DFT results

1. GaN, Ga monovacancy, charge -2, spin 1/2, about Cs symmetry, nucleus: Ga with 4 N at 1.95 to 1.96 Å, 3.49 Å from the atom with the most spin: hybrid DFT (HSE06) ⁶⁹Ga quadrupolar coupling constant CQ 2.29 MHz, η_EFG 0.65, net spin within the atom's Voronoi cell -0.001 electrons, net p-electron spin within the atom's projector augmented-wave sphere -0.001 electrons
2. beta-Ga2O3 [#12], complex formed by N on the O site and C on the O site, charge 0, spin 1/2, on the O site with 3 Ga at a mean 1.87 Å and the O site with 3 Ga at a mean 1.87 Å, about Cs symmetry, nucleus: Ga with 5 O at 1.94 to 2.10 Å and 1 N at 2.06 Å, 2.94 Å from the atom with the most spin: PBEsol on HSE06 geometries (remark: this charge is never the stable one) ⁶⁹Ga quadrupolar coupling constant CQ 13.4 MHz, net spin within the atom's Voronoi cell 0.000 electrons